We ran binary-encounter-Bethe (BEB) theory on G0W0 levels//ωB97X-D3(BJ) on gaseous SnMe2 (name: dimethyltin) (remark: not checked against measurements) and found that its total cross section for ionization by electron impact at 70 eV is 11.5 Å², its total cross section for ionization by electron impact at 100 eV is 10.7 Å², its total cross section for ionization by electron impact at 200 eV is 7.98 Å², its total cross section for ionization by electron impact at 500 eV is 4.46 Å² and its total cross section for ionization by electron impact at 1000 eV is 2.65 Å².
When the reaction SiH(CH3)3* → SiH(CH3)2* + CH3* on Mo(110) precovered with 5.3 I per nm² (1.12 nm² cell) is calculated with RPBE//rev-vdW-DF2 (remark: the barrier may be too high, as the path starts above the reactants' lowest state; the layer rearranges into a higher form than its reference, and a lower one may exist; only an estimate, as no saddle converged), the transition-state energy relative to the gas-phase reactant is 2.65 eV and the transition-state destabilisation relative to the clean surface, both energies referenced to the gas (positive = less stable) is 1.02 eV.
We ran r²SCAN+rVV10 on the reaction In-O-H* + Zr(NMe2)4 → In-O-Zr(NMe2)3* + HNMe2 (next cycle's ligand exchange; following O-H* + InMe3 → O-InMe2* + CH4 and then O-InMe2* + H2O → O-InMe(OH)* + CH4 and then O-InMe(OH)* + H2O → O-In(OH)2* + CH4; the grafted In is bonded to one O and one OH of the surface) on low-cristobalite SiO2(101) carrying 4.9 single (Q³) SiOH groups per 100 Å² (1.63 nm² cell) (remark: the starting surface has a lower form) and found that its length of the new zirconium–oxygen bond in the reaction product is 1.91 angstrom.
When a defect pair of N on the O site and Y on the Zr site in monoclinic zirconia (in its lowest form at each charge) is calculated with DD-r²SCAN (remark: not checked against measurements), the relaxation volume in charge state +1 with the Fermi level at the valence band maximum is 9.7 Å³ and the relaxation volume for q = +1, EF at the CBM is 10.0 Å³.
We ran DFT-r2SCAN on vacancy-mediated migration of Zr in hexagonal rhenium [P63/mmc] (on Re's site, paired with a vacancy of Re) (remark: this method missed its lab check on differences between solutes) and found that its activation energy for diffusion including vacancy formation, thermal equilibrium vacancies is 4.29 eV and its diffusion activation energy at constant vacancy concentration is 1.03 eV.
We ran DFT-r2SCAN on an O atom (bonded to 2 In, 1 Ga and 1 Zn; 3.78 Å from the defect) at an O vacancy (charge +2; the missing O was bonded to 2 In and 2 Zn; nearest metals Zn at 2.1 Å, In at 2.2 Å, In at 2.3 Å, Zn at 2.5 Å and Ga at 2.7 Å) in InGaZnO4 quenched into the amorphous state at 3 K ps⁻¹ (remark: not checked against measurements; a learned potential made the glass; includes a lasting rearrangement of the glass; without the cell's charged background, about 0.2 eV higher per unit of positive charge; with the core hole its sign may differ) and found that its initial-state O 1s core-level binding energy shift relative to the O average in the defect-free film is 0.39 eV and its change in the atom's initial-state O 1s binding energy on introducing the defect is 0.22 eV.
When the AbBcBbA BcCaCcB to AbBcBbA CaAbAaC sliding transition of a parallel WSi2N4 bilayer (under a vertical pressure of 8 GPa, sites lettered from the bottom, anions in capitals) is calculated with rev-vdW-DF2 (remark: not checked against measurements; this method probably binds layers somewhat too strongly), the barrier to relative in-plane translation of the layers is 38.83 meV per unit cell and the sliding energy barrier per unit area is 5.299 meV/Å^2.
We ran rev-vdW-DF2 on the reaction SiH3N(CH3)2* → N(CH3)2* + SiH3* on Si-terminated tetragonal WSi2(112) precovered with 6.4 Br per nm² (1.24 nm² cell) (remark: this method missed its lab check on clean surfaces' barriers; the layer has a lower arrangement that the search missed; the surface itself rearranges) and found that its transition-state energy relative to the gas-phase reactant is 1.35 eV.
We ran harmonic transition-state theory on optB88-vdW//rev-vdW-DF2 on the reaction Ir(cod)(Cp)* → Ir(cyclo[CCH2CH2CHCHCH2CH2CH])(Cp)* + H* on Ir(111) precovered with 5.6 CO per nm² (1.61 nm² cell, cod: 1,5-cyclooctadiene) (remark: the same calculation in rev-vdW-DF2 missed its lab check on clean surfaces' barriers; may be too fast, as any rise to the separated fragments isn't counted) and found that its log10 of the forward rate constant in s⁻¹ at 200 °C is 5.7, its log10 of the forward rate constant in s⁻¹ at 300 °C is 7.0 and its log10 of the forward rate constant in s⁻¹ at 400 °C is 7.9.
When Sb on La's site in hexagonal La2O3 [P-3m1] (charge +1, spin 1/2, about C3v symmetry) is calculated with DD-PBE0 on HSE06 geometries (remark: this charge is never the stable one), the net unpaired spin on all lanthanum atoms combined is 0.02 electrons, the net unpaired spin on all oxygen atoms combined is 0.61 electrons and the net unpaired spin on all antimony atoms combined is 0.37 electrons.
When the reaction HCl(g) → HCl(surface, split or whole) on initially bare Cu2O(111), after adsorbing 7.3 HCl per nm² (1.24 nm² cell) is calculated with (RPA+rSE)@PBEsol//r²SCAN+rVV10 (remark: not checked against measurements; a rebuilt layer, which a real surface needn't reach), the avg. reaction energy, zero to current coverage is -1.56 eV.
When single-layer SnSe2 stacked on polar single-layer In2S3 with the α-In2Se3 structure (1×1 on 1×1 cells, the polar layer strained to fit, the polar layer's dipole towards SnSe2, which lies on its fourfold side) is calculated with optB86b-vdW (remark: not checked against measurements; sensitive to the choice of valence shells), the interlayer binding energy is 19.65 meV/Å^2 and the spacing of the atomic planes bounding the van der Waals gap is 2.980 angstrom.
We ran RPBE//rev-vdW-DF2 on the reaction HfH(cyclo[CCHCHCHCH])Cp(NH)Cl* → Hf(cyclo[CCHCHCHCH])Cp(NH)Cl* + H* on Hf/N-terminated HfN(100) (remark: this method puts whole depositions too far uphill) and found that its ΔrE for separately adsorbed species is 0.53 eV.
When the reaction Ni(CO)* → Ni* + CO* on Al-terminated NiAl(100) is calculated with harmonic transition-state theory on optB88-vdW//rev-vdW-DF2 (remark: the same calculation in rev-vdW-DF2 missed its lab check on barriers; the barrier may be too low, as DFT didn't follow the whole path), the log10 of the forward rate constant in s⁻¹ at 200 °C is 1.6, the log10 of the forward rate constant in s⁻¹ at 300 °C is 3.6, the log10 of the forward rate constant in s⁻¹ at 400 °C is 4.9 and the log10 of the reverse reaction rate per site in s⁻¹ at unit coverages and 300 °C is 5.9.
We ran RPBE on O diffusion along the Σ13 (431)[-111] symmetric tilt grain boundary in fcc Cu (remark: the same calculation in r2SCAN missed its lab check) and found that its interstitial O migration energy along [-111] is 0.39 eV and its interstitial O migration energy along [2-57] is 0.74 eV.
We ran transition-state theory on RPBE//r²SCAN+rVV10 on the reaction H2(g) + C2H5* → H* + C2H6(g) (exchange with a surface group; the molecule's H atom bonds to the surface group's C atom, and the rest of the molecule stays on the surface) at a surface Ga atom on otherwise clean GaN(11-20) surface (a neighbouring N bears H, 1.14 nm² cell) (remark: not checked against measurements) and found that its base-10 logarithm of the per-site rate (s⁻¹, per free site) of barrier crossing from the gas at 1 Torr and 700 °C is -3.4, its base-10 logarithm of the per-site rate (s⁻¹, per free site) of barrier crossing from the gas at 1 Torr and 900 °C is -2.2 and its base-10 logarithm of the per-site rate (s⁻¹, per free site) of barrier crossing from the gas at 1 Torr and 1100 °C is -1.4.
We ran DFT-r2SCAN on a defect pair of Mg on the Al site and Mg on the Al site in aluminum nitride (in its lowest form at each charge) (remark: not checked against measurements) and found that its lowest principal value of the force dipole tensor at defect charge q = -1, Fermi level at the top of the valence band (positive when it dilates the crystal) is 1.2 eV, its median eigenvalue of Pij for q = -1 and EF = Ev (positive = lattice expansion) is 19.3 eV and its maximum eigenvalue of the elastic dipole tensor Pij for q = -1 and EF = E_VBM (positive = expansive) is 19.7 eV.
We ran rev-vdW-DF2 on the reaction cyclo[CH(SiH)CHCHCHCH]* → (Cp)* + SiH* on Si/Ti-terminated Ti5Si3(0001) (remark: this method missed its lab check; the program warned about an electronic state) and found that its forward activation barrier from the adsorbed reactant is 0.23 eV.
We ran r²SCAN on HSE06 geometries on a defect pair of F on the O site and N on the O site in C-type yttrium oxide (charge -1, spin 1/2, about C1 symmetry, nucleus: F with 4 Y at 2.30 to 2.46 Å, part of the defect, 2.32 Å from the atom with the most spin) (remark: this charge is never the stable one; in a test radical the isotropic part was over 25% off the all-electron value) and found that its isotropic part of the fluorine-19 hyperfine coupling is 225 MHz and its ¹⁹F axial hyperfine parameter (A∥ − a_iso)/2 is 31.8 MHz.
When an added Mg atom in a-SrTiO3 (charge +2, mean over cells) is calculated with HSE06 on r²SCAN geometries (remark: not checked against measurements; a learned potential made the glass), the energy barrier to migrate 10 Å from the most stable site is 2.11 eV.
We ran ωB97X-D3(BJ) on gaseous PMe2(SiMe3) (name: dimethyl(trimethylsilyl)phosphine) and found that its stockholder (Hirshfeld) charge on P is -0.01 e, its Hirshfeld partial charge on each Me ligand is -0.02 e and its q_Hirshfeld(SiMe3) is 0.06 e.
We ran G0W0@r²SCAN + r²SCAN relaxation energies on Gd on Si's site in HfSiO4 [I41/amd] (remark: the carriers may be the host's own; a charge may not be stable; the host's gap may be too narrow; the carriers probably lie mostly on the host's atoms; not converged with the cell's size; not checked against measurements; 4f levels left out) and found that its (3+/2+) defect level above the top of the valence band is 0.81 eV.
We ran PBE0-D3(BJ)/SMD//B3LYP-D4 on the aqueous reaction of the OH⁻ ion with MoO2(OH)-NHMoO2OH (a model cluster for the oxidised surface of molybdenum nitride) that breaks the Mo–N bond (3 further explicit waters, etchant at 1 mol/L, hydrolysis) (remark: this method missed its lab check; the change with temperature is unreliable; the metal has fewer neighbors than in many solids, so may react far more easily than its film; the metal may hold too few waters; ωB97M-V's barriers on metals are below measured ones; forms with a further bridge, which can be much lower, were left out) and found that its log10 k (Eyring, per bond, k in s⁻¹, 80 °C, 1 M etchant) is 12.2.
We ran DFT (LDA) on vacancy-compensated Sc-doped Pca2₁ Hf0.75Zr0.25O2, Sc on 12.5% of cation sites and vacancies on 3.12% of O sites (stress-free, one quasi-random Hf21Zr7Sc4O62 cell, single domain, axis 1 the long one and 3 along the polarization as counted from fluorite) (remark: not checked against measurements; the polar phase is strongly distorted) and found that its d31 is 2.9 pm/V, its d32 is -3.3 pm/V, its d15 is 6.7 pm/V and its d24 is 14.5 pm/V.